According to r2SCAN+D3(BJ), a neutral Te interstitial in Hf4Se7Te [P3m1] (36-atom cell) has a largest shift of a host atom of 0.799 Å.
At the r2SCAN level, the neutral H interstitial in C3NbTi2 [P-3m1, #164] (24-atom cell) shows a largest shift of a host atom of 0.101 Å.
At the r2SCAN level, a neutral Ba interstitial in BaCoO6Os [P312, #149] (27-atom cell) shows a largest shift of a host atom of 0.567 Å.
According to r2SCAN, a neutral H interstitial in Ga5AlSn [P4/mmm] (28-atom cell) has a largest shift of a host atom of 0.225 Å.
At the r2SCAN level, a neutral vacant Ni site in GeLaNNi2 [C2/c, #15] (30-atom cell) shows a largest shift of a host atom of 0.227 Å.
At the r2SCAN level, the neutral O interstitial in V (vanadium metal) [Pm-3n, #223] (32-atom cell) shows a largest shift of a host atom of 0.231 Å.
At the r2SCAN level, the neutral O interstitial in Hf3N2Sc [P-3m1, #164] (36-atom cell) shows a largest shift of a host atom of 0.095 Å.
According to r2SCAN, a neutral Li interstitial in elpasolite-type F6FeK2Li (30-atom cell) has a largest shift of a host atom of 0.817 Å.
At the PBEsol level, a neutral Sn interstitial in ordered Sn0.375Ge0.625Se0.375Te0.625 [Pm, #6] (32-atom cell) shows a largest shift of a host atom of 2.386 Å.
At the r2SCAN level, a neutral F vacancy (site 3 of 5) in BaAgF5 [P-1] (28-atom cell) shows a largest shift of a host atom of 1.851 Å.
According to r2SCAN, a neutral Sr interstitial in B3N6NaSr4 [Im-3m, #229] (28-atom cell) has a largest shift of a host atom of 0.652 Å.
At the r2SCAN level, a neutral Al interstitial in Al3Ca4Si [Pmm2, #25] (32-atom cell) shows a largest shift of a host atom of 0.355 Å.
According to r2SCAN, a neutral Pd interstitial in LaPd9Y2 [P4/mmm, #123] (24-atom cell) has a largest shift of a host atom of 1.154 Å.
At the r2SCAN level, a neutral Ca interstitial in Ca3GeIn3Pd2 [P31m, #157] (27-atom cell) shows a largest shift of a host atom of 1.710 Å.
At the r2SCAN level, a neutral Pd interstitial in PdRb2Se2 [Immm, #71] (35-atom cell) shows a largest shift of a host atom of 0.697 Å.
At the r2SCAN level, the neutral Li interstitial in Mg2N2Sr [P4mm, #99] (30-atom cell) shows a largest shift of a host atom of 0.406 Å.
At the r2SCAN level, a neutral H interstitial in KAuI4 [P21/c] (24-atom cell) shows a largest shift of a host atom of 0.554 Å.
According to r2SCAN, a neutral Zr interstitial in Ru12Si7Zr2 [P-6, #174] (42-atom cell) has a largest shift of a host atom of 2.658 Å.
According to r2SCAN, the neutral O interstitial in ordered Mg0.125Cd0.75Zn0.125Se [I-4m2, #119] (32-atom cell) has a largest shift of a host atom of 0.696 Å.
According to PBEsol, a neutral C interstitial in SiO2 [P1] (24-atom cell) has a largest shift of a host atom of 1.498 Å.
At the PBEsol level, a neutral vacant Ge site (site 2 of 4) in Ge7Mn2Y3 [P2/m, #10] (24-atom cell) (remark: doubtful) shows a largest shift of a host atom of 0.207 Å.
According to r2SCAN, a neutral N interstitial in Ca2Mg3Zn [P63/mmc] (36-atom cell) has a largest shift of a host atom of 0.133 Å.
At the r2SCAN level, the neutral B interstitial in C4Nb3Ti5 [Cm, #8] (24-atom cell) shows a largest shift of a host atom of 0.056 Å.
At the r2SCAN level, the neutral O interstitial in IrLaZn11 [P-1, #2] (26-atom cell) shows a largest shift of a host atom of 0.176 Å.